First-principles data

bilayer of WSiGeN4 (N-Si-N-W-N-Ge-N from the bottom) on WSi2N4 in AbBcBbA AbBcBbA stacking, stacking written from the bottom layer up, anion sites capitalized, lattice mismatch fully accommodated by strain by HSE06-D3(BJ) on r2SCAN+rVV10 geometries (remark: not checked against measurements) -> ΔV (top vacuum − bottom vacuum) -560.1 mV
amorphous oxide with a metal composition of In:Ga:Zn = 2:3:1, O atom (bonded to 1 In and 2 Ga; 3.82 Å from the defect) at an O vacancy (charge +2; the missing O was bonded to 1 In and 2 Ga; nearest metals In at 2.0 Å, Ga at 2.3 Å, Ga at 2.5 Å, Ga at 3.5 Å and Ga at 3.7 Å) by HSE06 on r2SCAN geometries (remark: such values missed their lab check; a learned potential made the glass; includes a lasting rearrangement of the glass) -> NQCC C_Q for ¹⁷O 4.92 MHz
gas-phase dissociative electron attachment e⁻ + Al(allyl)3 → Al(allyl)2⁻ + allyl by CCSD(T)//ωB97X-D3(BJ) (remark: not checked against measurements) -> thermochemical reaction threshold ΔE(0 K) 1.43 eV
reaction Ru(C6H6)(chd)* → Ru(cyclo[CCHCHCHCHCH])(chd)* + H* on Ru(10-15) precovered with 1.2 chd per nm², 1.69 nm² cell, chd: 1,3-cyclohexadiene by optB88-vdW//rev-vdW-DF2 (remark: the same calculation in rev-vdW-DF2 missed its lab check on clean surfaces' barriers) -> ETS − E(gas-phase reactant) -2.30 eV, change in apparent activation energy relative to the clean surface, both measured from the gas phase 1.21 eV
gas-phase dissociative electron attachment e⁻ + VH(NHMe)3 → VH(NHMe)2 + NHMe⁻ by r2SCAN-D4//ωB97X-D3(BJ) (remark: not checked against measurements) -> thermochemical reaction threshold ΔE(0 K) 2.94 eV
clean (10-10) facet of AlN, ordered monolayer of the amine C4H11N (R-NH2 → RNH2*, R = butyl), coverage 3.24 molecules nm⁻², 1 per surface cell by rev-vdW-DF2 (remark: this kind of calculation missed its lab check; such changes were mostly too negative; protons moved, so the layer isn't quite the equation's product) -> surface-dipole contribution to the work function change on coating (vacuum-level step, no band bending) -0.31 eV
tetragonal TiSrO3 (space group I4/mcm, tetragonal), Os_Ti, M_tot = 2 μ_B at q = +2, M_tot = 3 μ_B at q = +1 by DD-r2SCAN (remark: the carrier changes its orbital on the way; depends on the cell's size; may include a distortion of the host itself; such barriers missed their lab check, and real ones can be far lower) -> classical electron trapping barrier from configuration-coordinate potential energy curves, defect charge +2 before capture 0.59 eV, Marcus-theory energy barrier to electron capture, initial charge +2 0.60 eV, nonradiative hole capture barrier in the Marcus approximation, charge state +1 before capture 0.07 eV
elementary step Al(CH3)3F* + * → Al(CH3)3* + F* on Pt(111) by rev-vdW-DF2 -> stretched Al-F bond length in the TS geometry (bond breaking) 2.71 Å, magnitude of the TS imaginary frequency with the slab atoms held fixed 137 cm-1, net Bader charge on the adsorbate in the activated complex 0.73 e, zero-point energy correction to the forward activation energy -0.05 eV